Q: What does scalar-relativistic PBE0 give for a free pair of neutral technetium atoms (collision: head-on, energy: CM frame, electronic state: lowest found) (remark: not checked against measurements)?
A: The distance of closest approach r0 at E = 1 eV is 1.627 Å, the distance of closest approach r0 at E = 3 eV is 1.575 Å, the distance of closest approach r0 at E = 10 eV is 1.468 Å, the distance of closest approach r0 at E = 30 eV is 1.318 Å, the distance of closest approach r0 at E = 100 eV is 1.108 Å and the distance of closest approach r0 at E = 300 eV is 0.902 Å.

Q: What does scalar-relativistic CCSD(T) give for the isolated neutral Zr–Ba diatomic system (collision: head-on, energy: CM frame, electronic state: lowest found) (remark: not checked against measurements; less sure, as one determinant describes the pair poorly)?
A: The distance of closest approach r0 at E = 1 eV is 2.265 Å.

Q: What does scalar-relativistic r2SCAN give for the isolated neutral N–Y diatomic system (collision: head-on, energy: CM frame, electronic state: lowest found) (remark: not checked against measurements)?
A: The distance of closest approach r0 at E = 1000 eV is 0.4135 Å and the distance of closest approach r0 at E = 3000 eV is 0.2659 Å.

Q: What does scalar-relativistic PBE0 give for the isolated neutral Pd–I diatomic system (collision: head-on, energy: CM frame, electronic state: lowest found) (remark: not checked against measurements)?
A: The distance of closest approach r0 at E = 1 eV is 1.960 Å, the distance of closest approach r0 at E = 3 eV is 1.871 Å, the distance of closest approach r0 at E = 10 eV is 1.698 Å, the distance of closest approach r0 at E = 30 eV is 1.485 Å, the distance of closest approach r0 at E = 100 eV is 1.223 Å and the distance of closest approach r0 at E = 300 eV is 0.981 Å.

Q: What does scalar-relativistic ωB97M-V give for the isolated neutral Cl–K diatomic system (collision: head-on, energy: CM frame, electronic state: lowest found) (remark: not checked against measurements)?
A: The distance of closest approach r0 at E = 1000 eV is 0.4534 Å and the distance of closest approach r0 at E = 3000 eV is 0.2927 Å.

Q: What does scalar-relativistic ωB97M-V give for the isolated neutral Be–Br diatomic system (collision: head-on, energy: CM frame, electronic state: lowest found) (remark: not checked against measurements)?
A: The distance of closest approach r0 at E = 1000 eV is 0.3262 Å and the distance of closest approach r0 at E = 3000 eV is 0.1929 Å.

Q: What does scalar-relativistic PBE0 give for an isolated pair of neutral P and Fe atoms (lowest electronic state found, head-on collision, by centre-of-mass energy) (remark: not checked against measurements)?
A: The distance of closest approach r0 at E = 1 eV is 1.619 Å, the distance of closest approach r0 at E = 3 eV is 1.526 Å, the distance of closest approach r0 at E = 10 eV is 1.349 Å, the distance of closest approach r0 at E = 30 eV is 1.134 Å, the distance of closest approach r0 at E = 100 eV is 0.885 Å and the distance of closest approach r0 at E = 300 eV is 0.681 Å.

Task: estimate the scalar-relativistic r2SCAN result for the isolated neutral P–Hg diatomic system (collision: head-on, energy: CM frame, electronic state: lowest found) (remark: not checked against measurements).
Answer: distance of closest approach r0 at E = 1000 eV 0.594 Å and distance of closest approach r0 at E = 3000 eV 0.4152 Å

Task: estimate the scalar-relativistic LDA result for the isolated neutral Se–La diatomic system (collision: head-on, energy: CM frame, electronic state: lowest found) (remark: not checked against measurements).
Answer: distance of closest approach r0 at E = 1 eV 1.857 Å, distance of closest approach r0 at E = 3 eV 1.807 Å, distance of closest approach r0 at E = 10 eV 1.680 Å, distance of closest approach r0 at E = 30 eV 1.484 Å, distance of closest approach r0 at E = 100 eV 1.199 Å and distance of closest approach r0 at E = 300 eV 0.928 Å

Task: estimate the scalar-relativistic ωB97M-V result for the isolated neutral N–Kr diatomic system (collision: head-on, energy: CM frame, electronic state: lowest found) (remark: not checked against measurements).
Answer: distance of closest approach r0 at E = 1000 eV 0.4042 Å and distance of closest approach r0 at E = 3000 eV 0.2563 Å

Q: What does scalar-relativistic LDA give for the isolated neutral Mo–Au diatomic system (collision: head-on, energy: CM frame, electronic state: lowest found) (remark: not checked against measurements)?
A: The distance of closest approach r0 at E = 1000 eV is 0.732 Å and the distance of closest approach r0 at E = 3000 eV is 0.535 Å.

Q: What does scalar-relativistic Hartree-Fock give for the isolated neutral O–K diatomic system (collision: head-on, energy: CM frame, electronic state: lowest found) (remark: not checked against measurements)?
A: The distance of closest approach r0 at E = 1 eV is 1.688 Å, the distance of closest approach r0 at E = 3 eV is 1.564 Å, the distance of closest approach r0 at E = 10 eV is 1.269 Å, the distance of closest approach r0 at E = 30 eV is 0.988 Å, the distance of closest approach r0 at E = 100 eV is 0.753 Å and the distance of closest approach r0 at E = 300 eV is 0.561 Å.

Q: What does scalar-relativistic PBE0 give for the isolated neutral Ne–Kr diatomic system (collision: head-on, energy: CM frame, electronic state: lowest found) (remark: the same calculation in r2SCAN missed its lab check on noble gases' repulsion below 80 eV)?
A: The distance of closest approach r0 at E = 1 eV is 2.207 Å, the distance of closest approach r0 at E = 3 eV is 1.910 Å, the distance of closest approach r0 at E = 10 eV is 1.564 Å, the distance of closest approach r0 at E = 30 eV is 1.216 Å, the distance of closest approach r0 at E = 100 eV is 0.897 Å and the distance of closest approach r0 at E = 300 eV is 0.676 Å.

Task: estimate the scalar-relativistic Hartree-Fock result for the isolated neutral In–La diatomic system (collision: head-on, energy: CM frame, electronic state: lowest found) (remark: not checked against measurements).
Answer: distance of closest approach r0 at E = 1 eV 2.495 Å, distance of closest approach r0 at E = 3 eV 2.295 Å, distance of closest approach r0 at E = 10 eV 1.963 Å, distance of closest approach r0 at E = 30 eV 1.634 Å, distance of closest approach r0 at E = 100 eV 1.282 Å and distance of closest approach r0 at E = 300 eV 1.005 Å

Task: estimate the scalar-relativistic MP2 result for the isolated neutral Ar–Nb diatomic system (collision: head-on, energy: CM frame, electronic state: lowest found) (remark: not checked against measurements).
Answer: distance of closest approach r0 at E = 1 eV 2.166 Å, distance of closest approach r0 at E = 3 eV 1.941 Å, distance of closest approach r0 at E = 10 eV 1.657 Å, distance of closest approach r0 at E = 30 eV 1.368 Å, distance of closest approach r0 at E = 100 eV 1.060 Å and distance of closest approach r0 at E = 300 eV 0.808 Å

Q: What does scalar-relativistic PBE0 give for the isolated neutral Rh–Te diatomic system (collision: head-on, energy: CM frame, electronic state: lowest found) (remark: not checked against measurements)?
A: The distance of closest approach r0 at E = 1000 eV is 0.715 Å and the distance of closest approach r0 at E = 3000 eV is 0.516 Å.